Calculations on neutral antisite Sn on the In sublattice (SnIn) (next to 10 In and 2 Sn) in SnIn5 (R32) (under +2% of biaxial strain in the (0001) plane, 24-atom cell, Sn-rich) with PBEsol yield a formation energy E_f of 0.0 eV.
Calculations on a neutral Si-on-N antisite (next to 3 Si) in Ge3Si3N8 (P-6) (28-atom cell, from the pure elements) with optB86b-vdW (remark: doubtful: it includes the strain energy of another functional's geometry) yield a formation energy E_f of 8.0 eV.